Computed values

H-covered 4H-SiC(0001) with one adatom bound to each topmost Si, etch step (*C)2SiH2 + H(g) → (*C)SiH3 + *C• (H• breaking the Si-C back bond, from the Si side; once the site has reacted with 1 H2), simulation box with 0.98 nm² in-plane area by r²SCAN+rVV10 (remark: not checked against measurements; on the hexagonally stacked one of this polytype's two terraces; other bonds change too) => reaction energy ΔEr (product relative to isolated reactants) -0.35 eV
gas-phase reaction WHBr3 → WBr2 + HBr by CCSD(T)//PBE0-D3(BJ) (remark: not checked against measurements; the program warned about an electronic state; the products need a change of spin) => ΔH‡ (298 K), one step 309.0 kJ mol⁻¹
gas-phase reaction [MgI2]2 → 2 MgI2 by ωB97M(2)//PBE0-D3(BJ) (remark: not checked against measurements) => Δ_dissH(298 K) 137.6 kJ mol⁻¹
antipolar orthorhombic (Pbca) Hf0.5Zr0.5O2 with Gd on 3.12% of the cation sites, Sc on 3.12% of the cation sites and compensating vacancies on 1.56% of the O sites, stress-free, one quasi-random Hf15Zr15GdScO63 cell by r²SCAN+rVV10 => volume per cation 33.47 Å^3
shorted BaTiO₃ FeCAP (P4mm phase, (001) orientation) with SrO-terminated SrRuO₃(001) on both sides, 17 cation planes thick, ending in TiO2, cubic perovskite SrRuO3 strained to fit the film, abrupt single-domain model, with Al in place of all the outermost cations at its top interface, polarized toward the top interface by r²SCAN+rVV10 (remark: not checked against measurements; sensitive to spin) => n-type Schottky barrier shift at the top interface with respect to the stoichiometric case 0.95 eV
α-cristobalite SiO2(101) with 2.4 OSiMe3 and 2.4 OH per nm², N atom (in C2H6N; bonded to 2 C, and to Si of the surface) of reacted Sn(NMe2)4 (split into C4H12N2Sn (with no bond to the surface), C2H6N (on Si) and C3H9N (with CH3 from the slab, with no bond to the surface)), coverage 0.61 per nm² by HSE06 ΔSCF on r²SCAN+rVV10 geometries (remark: its lab check passed, but had no case like this; one of several forms of this termination; other products may be lower) => nitrogen 1s ionisation energy referred to the adsorbate-free surface's vacuum level after calibration against a single measured line 402.83 eV
the reaction Ru(CH2CHCHCH2)* → Ru(CH2CHCCH2)* + H* on Ru(10-15) by rev-vdW-DF2 => TS C···H distance (bond cleavage) 1.54 angstrom, TS imaginary mode frequency with a frozen slab (absolute value) 795 cm-1, transition-state net Bader charge of the adsorbate -0.36 e, ΔZPE‡ (forward) -0.18 eV
adsorbate-free α-Al₂O₃(0001), ordered monolayer of the phosphonic acid C12H24F3O3P (R-PO(OH)2 → RPO3H* + H*, R = 12,12,12-trifluorododecyl, H* on a surface anion), 2.56 molecules/nm², 1 per cell by rev-vdW-DF2 (remark: protons moved, so the layer isn't quite the equation's product; includes a rearrangement of the surface) => number of gauche torsions along the tails, Ng 0 per cell, mean molecule–substrate bond count 3 per molecule, average O–Al bond length (molecule–surface) 1.82 angstrom
pristine C54-TiSi₂(001), ethanol adsorbed, 1.57 nm² of surface per supercell by optB88-vdW//r²SCAN+rVV10 (remark: not checked against measurements; the slab has a lower form) => molecular adsorption energy (negative if bound) -1.20 eV
β-Si3N4(0001) with 6.0 OH and 6.0 NH per nm², reaction O-H* + RuCpEt(CO)2 → O-RuEt(CO)2* + CpH (RuCpEt(CO)2 = dicarbonyl(cyclopentadienyl)(ethyl)ruthenium), 1.50 nm² cell, gas at 10 Pa by transition-state theory on r²SCAN+rVV10 (remark: this method missed its lab check on sticking probabilities; the slab has a lower form; with estimated vibrations) => log₁₀ of the net reaction rate per surface site (s⁻¹) at 150 °C, side reactions ignored -13.8, log₁₀ of the net reaction rate per surface site (s⁻¹) at 250 °C, side reactions ignored -10.9, log₁₀ of the net reaction rate per surface site (s⁻¹) at 350 °C, side reactions ignored -9.0, log₁₀ of the net reaction rate per surface site (s⁻¹) at 450 °C, side reactions ignored -7.7
monoclinic zirconium(IV) oxide, interstitial carbon, ground-state structure at each charge state q by DD-r²SCAN (remark: not checked against measurements) => lowest principal value of the force dipole tensor at defect charge q = +4, Fermi level at the top of the valence band (positive when it dilates the crystal) 9.3 eV, middle of the three eigenvalues of the elastic dipole P, charge state q = +4, Fermi level pinned at the VBM, P > 0 for expansion 12.4 eV, largest eigenvalue of the defect force-dipole tensor at charge +4, with the Fermi level at the valence band edge (positive when the defect expands the lattice) 26.1 eV
amorphous mixed oxide of indium, gallium and zinc in the atomic proportions 2:2:1, In atom (bonded to 6 O at 2.11 to 2.40 Å), defect-free, melt-quenched sample 3 by r²SCAN with semicore states (remark: such values missed their lab check, which had only other elements; a learned potential made the glass) => ¹¹⁵In nuclear quadrupole coupling constant (C_Q) -242 MHz
amorphous In-Ga-Zn oxide (In:Ga:Zn = 5:1:6), Zn atom (neighbours O at 1.96, 1.99 and 2.01 Å; H at 1.75 Å; nearest metal Zn at 3.23 Å; 1.75 Å from the defect) at an O vacancy holding one H (charge +1; as H on metal; the missing O was bonded to 1 In, 1 Ga and 2 Zn; nearest metals Zn at 1.9 Å, In at 2.0 Å, Ga at 2.9 Å, Zn at 3.5 Å and Zn at 3.6 Å) by HSE06 on r²SCAN geometries (remark: such values missed their lab check; a learned potential made the glass; includes a lasting rearrangement of the glass) => ⁶⁷Zn quadrupole coupling C_Q (eQV_zz/h) -21.3 MHz, asymmetry parameter η of the electric field gradient tensor 0.64
the reaction Me-amd* + H2O2* → HMe-amd* + OOH* on Rh(111), HMe-amd: N,N'-dimethylacetamidine, Me-amd: N,N'-dimethylacetamidinate by harmonic transition-state theory on optB88-vdW//rev-vdW-DF2 (remark: the same calculation in rev-vdW-DF2 missed its lab check on barriers; further bonds break past the saddle) => common logarithm of the rate constant of the forward reaction in s⁻¹ per site, at 200 °C and unit coverages 12.8, common logarithm of the rate constant of the forward reaction in s⁻¹ per site, at 300 °C and unit coverages 12.6, common logarithm of the rate constant of the forward reaction in s⁻¹ per site, at 400 °C and unit coverages 12.4
the gas-phase ion-pair formation e⁻ + CHF2CHF → C2HF3⁺ + H⁻ + e⁻, parent molecule: 1,2,2-trifluoroethyl radical by ωB97M-V//ωB97X-D3(BJ) (remark: not checked against measurements) => 0 K thermochemical threshold energy 10.88 eV
two H sitting in one O vacancy of amorphous In-Ga-Zn oxide having In:Ga:Zn = 2:1:3 by HSE06 (remark: a learned potential made the glass; not checked against measurements; the RPA puts such levels lower in energy) => standard deviation of the (+2/0) charge transition level over sites 0.18 eV, standard deviation among sites of the charge-state transition level (+2/0), after any energetically downhill hop in either charge state 0.20 eV
the gas-phase dissociation SiHFClI → SiHFI + Cl by r²SCAN-D4//ωB97X-D3(BJ) (remark: not checked against measurements) => energy required to break the bond at T = 0 K 4.63 eV
aluminium in Fm-3m, P solute atom at an Al lattice site, coherent TB on (111),, referenced to the corresponding site in the bulk crystal by PBEsol on rescaled r²SCAN geometries (VASP) (remark: not checked against measurements; a lower structure may be missing) => site energy at 0.0 Å from the fault center (hexagonal stacking) -0.051 eV, segregation energy in a cubic-stacked layer 2.3 Å from the fault centre -0.054 eV
amorphous mixed oxide of indium, gallium and zinc in the atomic proportions 10:1:1, O atom (neighbours Ga at 1.86 Å (which has 3 O), Zn at 2.08 Å (4 O), In at 2.20 Å (5 O), In at 2.39 Å (6 O); 2.21 Å from the defect) at an O vacancy (charge +1; the missing O was bonded to 2 Ga and 1 Zn; nearest metals Ga at 1.8 Å, Ga at 1.9 Å, Zn at 2.1 Å, Ga at 3.2 Å and In at 3.5 Å) by LAK on r²SCAN geometries (remark: not checked against measurements; a learned potential made the glass; it may ionize in a larger cell; this form is never the stable one in HSE06) => isotropic component of the ¹⁷O hyperfine tensor -65.9 MHz, smallest-magnitude ¹⁷O A-tensor principal component -57.4 MHz, principal ¹⁷O hyperfine coupling constant of intermediate magnitude -57.7 MHz, largest-magnitude ¹⁷O A-tensor principal component -82.4 MHz
the gas-phase ion-pair formation e⁻ + ReI2 → ReI⁺ + I⁻ + e⁻ by PBE0-D3(BJ)//ωB97X-D3(BJ) (remark: not checked against measurements) => 0 K thermochemical threshold energy 7.94 eV
amorphous mixed oxide of indium, gallium and zinc in the atomic proportions 2:1:1, O atom (bonded to 2 In and 1 Ga at 1.86 to 2.26 Å), defect-free, melt-quenched sample 7 by r²SCAN with semicore states (remark: such values missed their lab check; a learned potential made the glass) => nuclear quadrupole coupling constant C_Q of ¹⁷O 5.32 MHz
(110) surface of molybdenum with a 2×1 superstructure of oxygen in threefold hollows at half-monolayer coverage, surface Mo atom (bonded to 2 O and 10 Mo, and to Cl of the adsorbate; 1.1 Å below the adsorbate-free surface's top heavy atom; one of 2 alike) beside the adsorbed product of the step HfCl4 → HfCl3* + Cl*, adsorbed at an areal density of 0.89/nm² by r²SCAN+rVV10 (remark: the product may have lower forms) => Mo-O bond length (min) 2.03 angstrom, max. Mo-O bond distance 2.08 angstrom, d_min(Mo–Mo) 2.60 angstrom, longest Mo-Mo bond distance 3.20 angstrom, r(Mo_surf–Cl_ads) 2.86 angstrom
monoanion [Cu(C₆H₄O₂)(OH)(H₂O)]⁻ in water solution, square planar, doublet, ligand bound by 2 phenolic O; ligand, in any protonation state: catecholate by ωB97M-V/SMD//B3LYP-D4 with no outer waters => orbital energy of the HOMO -7.169 eV, LUMO energy level (E_LUMO, potentially a diffuse state) 0.414 eV, solvation energy from a continuum solvent model -288.0 kJ mol⁻¹, dipole moment μ about the centre of mass 5.50 D
Si(100)-(2×1), with one H on each dimer atom, ordered monolayer of the alkyne C10H18 (Si-H* + R-C≡CH → Si-CH=CHR*, R = octyl), 3.38 molecules per nm², 2 per cell by rev-vdW-DF2 (remark: this kind of calculation missed its lab check; such changes were mostly too negative) => work function change upon coating (vacuum level shift, no band bending) -0.91 eV
heavily bismuth-doped 3C-SiC (F-43m) with 0.926% silicon-site substitution (4.5×10²⁰ cm⁻³), neutral dopants on a regular lattice, r2SCAN cell of the dopant-free crystal, SOC off by LAK on r²SCAN geometries (remark: not checked against measurements) => free electrons per dopant 1
perovskite SrTiO3 with 1 Hf for Ti in 4 formula units, (111) film at -2% biaxial strain, space group P1 by r²SCAN+rVV10 (remark: not checked against measurements; for one orientation of the dopants) => calculated band-gap energy 2.5 eV
bare TiC(100), reaction MoCl5 → MoCl4* + Cl*, 1.21 nm² cell, gas at 10 Pa by transition-state theory on rev-vdW-DF2//r²SCAN+rVV10 (remark: this method missed its lab check on sticking probabilities) => Arrhenius Ea of the reaction from the adsorbed state at 250 °C 1.00 eV, common logarithm of the forward reaction rate coefficient (per second, from the adsorbed state) at 250 °C 3.3, log10 of the reverse rate constant in s⁻¹ at 250 °C 0.7, log10 of the forward turnover frequency in s⁻¹ at 250 °C, neglecting the reverse reaction 3.3
*WOCl₃ → *WCl₃ + *O over W(110) by r²SCAN+rVV10//rev-vdW-DF2 (remark: the same calculation in rev-vdW-DF2 missed its lab check; the saddle has no imaginary mode on a rigid slab; further bonds break past the saddle) => Ea from the adsorbed reactant 0.57 eV
Si3N4 on the polar faces of Al0.25Ga0.75N, N atom (bonded to 3 Si at 1.65 to 1.76 Å; 3.0 Å from the defect's centre; 5.5 Å into the amorphous Si3N4 from the interface at the metal face (0001) of Al0.25Ga0.75N) at an N vacancy (charge +1; 3.4 Å into the amorphous Si3N4 from the interface at the metal face (0001) of Al0.25Ga0.75N) in a stack by PBEsol ΔSCF on HSE06 geometries (remark: atoms' shifts narrowly missed their lab check; one small model of the interface) => N 1s core-level shift relative to the same atom in the defect-free structure 0.06 eV, N 1s core-level shift in the initial-state approximation, with respect to the same atom in the absence of the defect 0.15 eV, final-state relaxation contribution to the N 1s BE shift vs. the same atom with no defect -0.09 eV
Si₄O₅N₂ layer on the (001) surface of silicon, Si atom (bonded to 1 F at 1.64 Å and 3 Si at 2.32 to 2.37 Å; bonded to the added F; 1.0 Å into the Si from the interface) at a Si dangling bond (backed by three Si, a centre of the Pb family) with added F (charge 0; 0.9 Å into the Si from the interface) in a stack by PBEsol ΔSCF on HSE06 geometries (remark: atoms' shifts narrowly missed their lab check; one small model of the interface; the frozen core made Si's shifts 12% too large in test molecules) => Si 2p core-level shift relative to the same atom in the defect-free structure 1.01 eV, Si 2p core-level shift in the initial-state approximation, with respect to the same atom in the absence of the defect 0.89 eV, final-state relaxation contribution to the Si 2p BE shift vs. the same atom with no defect 0.12 eV
a single Ru adatom on Cu(100) with Ga in a quarter of its top layer by r²SCAN+rVV10 (remark: the added element's arrangement is assumed) => energy change for site exchange with a surface atom -1.066 eV
brookite TiO2 in Pbca by r²SCAN+rVV10//rev-vdW-DF2 (remark: not checked against measurements) => harmonic formation enthalpy at 298 K relative to solid Ti and gaseous O₂ at 1 bar -3.374 eV/atom